{"formula": "Si dangling bond with three O neighbors and an added S atom near the polar 4H-SiC/SiO2 interface", "case": "4.6 Å into the amorphous SiO2 from interface 1, the Si face, (0001), of 4H-SiC against SiO2", "xc": "HISS", "remark": "one site in one model; the site was built around H, so may be tight; a lower structure may be missing; not checked against measurements", "passivation reaction energy (negative if exothermic) exchanging atoms with orthorhombic S8 (Fermi level at mid-gap of 4H-SiC) [eV]": -0.37, "passivation reaction energy (negative if exothermic) from H2S, releasing H2 (Fermi level at mid-gap of 4H-SiC) [eV]": 0.12}
{"formula": "a Si dangling bond (backed by two N and one O) with added S near the interface of Si4O5N2 on Si(001)", "case": "1.9 Å into the amorphous Si4O5N2 from interface 1", "xc": "r²SCAN", "remark": "one site in one model; the site was built around H, so may be tight; a lower structure may be missing; not checked against measurements", "passivation reaction energy (negative if exothermic) exchanging atoms with orthorhombic S8 (Fermi level at mid-gap of Si) [eV]": -0.55, "passivation energy using H2S, liberating H2, negative when exothermic, with E_F at gap centre of Si [eV]": -0.27}